formula	symmetry	theory	ΔE_RPA(chalcopyrite) [meV atom⁻¹]	absolute value of ΔE_RPA relative to the chalcopyrite-type structure [meV atom⁻¹]
rhombohedral scandium titanium nitride (ScTiN2)	No. 166	the RPA on a second structure type (on r2SCAN's orbitals)	415	415